Calculated properties

Task: estimate the SevenNet-l3i5 (machine-learned potential) result for tetragonal La2TiFeO6 (P4/mmm, #123).
Answer: lowest optical-branch frequency at the BZ center (negative for an imaginary mode) -222.1 1/cm

Task: estimate the SevenNet-0 (machine-learned potential) result for cubic tricesium hexafluoroaluminate (Fm-3m, #225).
Answer: lowest optical-branch frequency at the BZ center (negative for an imaginary mode) -31.41 1/cm

Q: What does PET-OMat-S (machine-learned potential) give for cubic Ag3Zn (Pm-3m, #221)?
A: The lowest optical-branch frequency at the BZ center (negative for an imaginary mode) is 93.57 1/cm.

Q: What does MACE-MPA-0 (machine-learned potential) give for monoclinic GeAs2S2Te2 (Cm, #8)?
A: The lowest optical-branch frequency at the BZ center (negative for an imaginary mode) is -177.9 1/cm.

Task: estimate the PBEsol result for rhombohedral ScInAl2S6 (R3, #146).
Answer: lowest optical-branch frequency at the BZ center (negative for an imaginary mode) 94.85 1/cm, orientationally averaged electronic relative permittivity εr,∞ 8.383, directionally averaged long-wavelength refractive index 2.895 and Δn (ne − no) -0.009

Q: What does PBEsol give for monoclinic Cu4In3ScO8 (P2/m, #10)?
A: The lowest optical-branch frequency at the BZ center (negative for an imaginary mode) is 30.75 1/cm.

Task: estimate the MACE-MPA-0 (machine-learned potential) result for CuAu-ordered Ga2PAs.
Answer: lowest optical-branch frequency at the BZ center (negative for an imaginary mode) 88.71 1/cm

Q: What does PBEsol give for ScBiO2Te (I4mm) (-3% biaxial strain in the (110) plane)?
A: The lowest optical-branch frequency at the BZ center (negative for an imaginary mode) is 60.09 1/cm.

Q: What does rVV10 give for SbBN2 (P-6m2)?
A: The lowest optical-branch frequency at the BZ center (negative for an imaginary mode) is -228.4 1/cm.

Task: estimate the PET-OMat-S (machine-learned potential) result for orthorhombic V3Mn (Cmmm, #65).
Answer: lowest optical-branch frequency at the BZ center (negative for an imaginary mode) 128.2 1/cm

Task: estimate the MACE-MPA-0 (machine-learned potential) result for monoclinic FePtB (Cm, #8).
Answer: lowest optical-branch frequency at the BZ center (negative for an imaginary mode) 59.96 1/cm

Task: estimate the MACE-MPA-0 (machine-learned potential) result for Mg4SnO5 (R-3m).
Answer: lowest optical-branch frequency at the BZ center (negative for an imaginary mode) -72.54 1/cm

Task: estimate the SevenNet-0+D3(BJ) (machine-learned potential) result for orthorhombic yttrium orthoaluminate (Imma, #74).
Answer: lowest optical-branch frequency at the BZ center (negative for an imaginary mode) 110.4 1/cm

Task: estimate the PET-OMat-S (machine-learned potential) result for orthorhombic CuInSn (Amm2, #38).
Answer: lowest optical-branch frequency at the BZ center (negative for an imaginary mode) 43.52 1/cm

Q: What does PET-OMat-S (machine-learned potential) give for rhombohedral InGaN2 (R-3m, #166) (using the InAlN2 cell parameters)?
A: The lowest optical-branch frequency at the BZ center (negative for an imaginary mode) is 141.7 1/cm.

Task: estimate the PBEsol result for InGaS2 (P4/mmm).
Answer: lowest optical-branch frequency at the BZ center (negative for an imaginary mode) 68.16 1/cm